First-principles data

| Compound | System | Functional | Mean bond length from Cr to the ligand's carbonyl O [Å] | Mean Cr–O(water) bond distance [Å] | Total number of HBs donated to the outer solvating waters | Number of hydrogen bonds accepted from outer-sphere water molecules |
|---|---|---|---|---|---|---|
| [Cr(C5H7O2)(H2O)4]²⁺(aq) | octahedral, quartet, ligand bound by 2 carbonyl O; ligand, in any protonation state: acetylacetonate | B3LYP-D4/C-PCM with 12 explicit outer waters | 1.942 | 2.011 | 8 | 2 |